First-principles data

revPBE+D3 run on AlGaNAs [P3m1], -2% isotropic strain within the (0001) plane finished: mean density of states in a window of roughly ±0.2 eV centred on EF = 0.132 states/eV per atom
revPBE+SOC run on NiAs-type SnPt finished: mean density of states in a window of roughly ±0.2 eV centred on EF = 0.374 states/eV per atom, Fermi velocity averaged over the Fermi surface = 9.608 10⁵ m/s
DFT (PBEsol) run on GeBiGaS₄ [I-4m2] (remark: doubtful) finished: mean density of states in a window of roughly ±0.2 eV centred on EF = 0.102 states/eV per atom
vdW-DF-cx run on VMnP₂ [P-3m1] finished: mean density of states in a window of roughly ±0.2 eV centred on EF = 0.753 states/eV per atom, Fermi velocity averaged over the Fermi surface = 2.469 10⁵ m/s, spin polarization near the Fermi level = -1.04 %, largest atomic spin magnetic moment = 1.706 Bohr magnetons
DFT (PBE) run on Nb2C [P-3m1] finished: mean density of states in a window of roughly ±0.2 eV centred on EF = 0.485 states/eV per atom
DFT-LDA run on WAsBr, sheet (remark: doubtful) finished: mean density of states in a window of roughly ±0.2 eV centred on EF = 0.233 states/eV per atom
r2SCAN meta-GGA run on TiSeTe, isolated sheet finished: mean density of states in a window of roughly ±0.2 eV centred on EF = 0.395 states/eV per atom
DFT (PBEsol) run on VTiO₄ [Cmmm], -2.4% isotropic strain within the (100) plane finished: mean density of states in a window of roughly ±0.2 eV centred on EF = 0.433 states/eV per atom, spin polarization near the Fermi level = 91.79 %, largest atomic spin magnetic moment = 0.706 Bohr magnetons, energy relative to the unstrained structure = 23.61 meV atom⁻¹, direction-averaged in-plane stress σip (positive for tension) = -16.39 GPa
rev-vdW-DF2 run on iron(III) chloride [P6₃/mcm] finished: mean density of states in a window of roughly ±0.2 eV centred on EF = 0.711 states/eV per atom, spin polarization near the Fermi level = -99.93 %, largest atomic spin magnetic moment = 0.949 Bohr magnetons; vs lab value: FeCl3 (R-3): ordered moment = 4.3 μB (for Fe, 4.2 K)
PBE+D3 run on rock salt lutetium monosulfide [Fm-3m] finished: mean density of states in a window of roughly ±0.2 eV centred on EF = 0.408 states/eV per atom, Fermi velocity averaged over the Fermi surface = 9.570 10⁵ m/s
WC run on FeInNP [Pmm2], -1.5% isotropic strain within the (001) plane finished: mean density of states in a window of roughly ±0.2 eV centred on EF = 0.464 states/eV per atom
r2SCAN meta-GGA run on B2 TiRu [Pm-3m], at 2.5 GPa finished: mean density of states in a window of roughly ±0.2 eV centred on EF = 0.223 states/eV per atom, Fermi velocity averaged over the Fermi surface = 7.563 10⁵ m/s